Calculated properties

According to r²SCAN, a Ga atom (with a share of the trapped electrons; neighbours O at 1.84, 1.88 and 1.89 Å; nearest metal In at 2.63 Å; 2.2 Å from the defect) at an O vacancy holding one H (charge -1; as H on metal; the missing O was bonded to 1 In and 3 Ga; nearest metals Ga at 2.0 Å, Ga at 2.2 Å, Ga at 2.5 Å, In at 2.5 Å and In at 2.9 Å) in amorphous InGaZnO4 (remark: such values missed their lab check; a learned potential made the glass; metals trap two of the electrons, and in HSE06 such forms are almost never as stable as charge +1) has a ⁷¹Ga quadrupolar coupling constant C_Q of -14.1 MHz and a quadrupolar asymmetry parameter η$_Q$ of 0.36.